Simulation summary

Mn5Fe (Cm), +1.6% biaxial strain in the (100) plane, other dimensions held / r²SCAN+rVV10 / electronic DOS in a window of about ±0.2 eV centered on the Fermi energy 1.220 states/eV per atom
ZnSe (P3̄m1) / HSE06 / computed band gap 2.53 eV [experimental value: ZnSe (phase not stated): band gap 2.8 eV (77 K)]